Computed values

According to DFT (PBEsol), MgAlSi in P4/nmm (on the lattice of NaAlSi) has an average nearest-neighbor distance of 2.775 Å and a mean bond length between the Mg site and its 13 nearest neighbours of 3.289 Å.

According to DFT (PBEsol), Ga4As3Sb in P3m1 (on the lattice of Al4As3Sb) has an average nearest-neighbor distance of 2.487 Å and a mean bond length between the Ga site and its 4 nearest neighbours of 2.514 Å.

According to DFT (PBEsol), InScN2 in P3m1 (on the lattice of InAlN2) has an average nearest-neighbor distance of 2.015 Å and a mean bond length between the Sc site and its 4 nearest neighbours of 2.002 Å.

According to DFT (PBEsol), BeZnSe2 in R3m (+1.5% (0001) biaxial strain, out-of-plane dimension fixed) has an average nearest-neighbor distance of 2.297 Å, a shortest bond length from Zn to its first coordination sphere of 2.414 Å and a maximum distance from Zn to its first-shell neighbors of 2.443 Å.

According to DFT (PBEsol), ZrS in P4/nmm (+4.5% shear deformation between [100] and [001]) has an average nearest-neighbor distance of 2.580 Å, a shortest bond length from Zr to its first coordination sphere of 2.580 Å and a maximum distance from Zr to its first-shell neighbors of 2.771 Å.

According to DFT (PBEsol), zinc-blende CdS in F-43m (+2.25% biaxial strain in the (110) plane, other dimensions held) has an average nearest-neighbor distance of 2.556 Å, a shortest bond length from S to its first coordination sphere of 2.556 Å and a maximum distance from S to its first-shell neighbors of 2.563 Å.

According to DFT (PBEsol), Ti2AlC MAX phase in P63/mmc (+2% (0001) biaxial strain, out-of-plane dimension fixed) has an average nearest-neighbor distance of 2.310 Å, a shortest bond length from Ti to its first coordination sphere of 2.113 Å and a maximum distance from Ti to its first-shell neighbors of 2.113 Å.

At the DFT (PBEsol) level, RuIr in P-6m2 (with the lattice vectors of LiIr) shows an average nearest-neighbor distance of 2.639 Å and a mean bond length between the Ru site and its 12 nearest neighbours of 2.650 Å.

At the DFT (PBEsol) level, GaBP2 in R3m (+3.6% shear deformation between [0001] and [1-100]) shows an average nearest-neighbor distance of 2.064 Å, a shortest bond length from Ga to its first coordination sphere of 2.242 Å and a maximum distance from Ga to its first-shell neighbors of 2.334 Å.

According to DFT (r2SCAN), BaCu2Se2 in I4/mmm (-1.5% (001) biaxial strain, out-of-plane dimension fixed) has an average nearest-neighbor distance of 2.659 Å, a shortest bond length from Se to its first coordination sphere of 2.488 Å and a maximum distance from Se to its first-shell neighbors of 2.488 Å.

At the DFT (PBEsol) level, TaN in P-62m (+1.5% shear strain between [11-20] and [1-100]) shows an average nearest-neighbor distance of 2.074 Å, a shortest bond length from Ta to its first coordination sphere of 2.032 Å and a maximum distance from Ta to its first-shell neighbors of 2.158 Å.

At the DFT (r2SCAN) level, NbPt in P63/mmc (on the lattice of NbCu) shows an average nearest-neighbor distance of 2.470 Å and a mean bond length between the Pt site and its 8 nearest neighbours of 2.532 Å.

According to DFT (PBEsol), WTiN in Pmn21 (on the lattice of ZrTiN) has an average nearest-neighbor distance of 2.134 Å and a mean bond length between the W site and its 3 nearest neighbours of 2.172 Å.

At the DFT (r2SCAN) level, Si2GeSn in Fmm2 (-1.5% [010] uniaxial strain, lateral dimensions fixed) shows an average nearest-neighbor distance of 2.437 Å, a shortest bond length from Si to its first coordination sphere of 2.377 Å and a maximum distance from Si to its first-shell neighbors of 2.613 Å.

At the DFT (PBEsol) level, ZrNbN in P3m1 (with the lattice vectors of ZrWN) shows an average nearest-neighbor distance of 2.167 Å and a mean bond length between the Nb site and its 3 nearest neighbours of 2.150 Å.

At the DFT (PBEsol) level, HfTaC in P3m1 (with the lattice vectors of HfMoC) shows an average nearest-neighbor distance of 2.180 Å and a mean bond length between the Ta site and its 3 nearest neighbours of 2.158 Å.

At the DFT (PBEsol) level, β-CoAl (+1.6% (001) biaxial strain, out-of-plane dimension fixed) shows an average nearest-neighbor distance of 2.471 Å, a shortest bond length from Al to its first coordination sphere of 2.471 Å and a maximum distance from Al to its first-shell neighbors of 2.471 Å.

At the DFT (r2SCAN) level, LaAuSn in P63mc (with the lattice vectors of LaAuGe) shows an average nearest-neighbor distance of 2.803 Å and a mean bond length between the Sn site and its 3 nearest neighbours of 2.642 Å.

According to DFT (PBEsol), AuCu3-type ScGa3 (-2.25% (111) biaxial strain, out-of-plane dimension fixed) has an average nearest-neighbor distance of 2.800 Å, a shortest bond length from Sc to its first coordination sphere of 2.800 Å and a maximum distance from Sc to its first-shell neighbors of 2.844 Å.

At the DFT (r2SCAN) level, Ta2AgAl5 in P4/mmm (with the lattice vectors of Ta2CuAl5) shows an average nearest-neighbor distance of 2.690 Å and a mean bond length between the Ag site and its 12 nearest neighbours of 2.796 Å.

At the DFT (PBEsol) level, TaNb2 in I4/mmm (on the lattice of TaMo2) shows an average nearest-neighbor distance of 2.741 Å and a mean bond length between the Nb site and its 8 nearest neighbours of 2.745 Å.

According to DFT (PBEsol), fluorite-type AuAl2 (+2% (001) biaxial strain, out-of-plane dimension fixed) has an average nearest-neighbor distance of 2.634 Å, a shortest bond length from Al to its first coordination sphere of 2.634 Å and a maximum distance from Al to its first-shell neighbors of 2.634 Å.

According to DFT (PBEsol), SrMg2Bi2 in P-3m1 (with the lattice vectors of CaMg2Bi2) has an average nearest-neighbor distance of 2.976 Å and a mean bond length between the Sr site and its 6 nearest neighbours of 3.313 Å.

According to DFT (PBEsol), VNi3 in I4/mmm (with the lattice vectors of NbNi3) has an average nearest-neighbor distance of 2.538 Å and a mean bond length between the V site and its 12 nearest neighbours of 2.563 Å.